Simulation summary

| formula | case | functional | remark | NQCC C_Q for ¹⁷O [MHz] |
|---|---|---|---|---|
| amorphous InGaZnO4 of low density (5.53 g/cm³) | O atom (bonded to 1 In and 3 Zn at 1.98 to 2.05 Å), defect-free, quenched sample 8 | LAK on r2SCAN geometries | such values missed their lab check; a learned potential made the glass; the sign means little, as η is near 1 | 2.83 |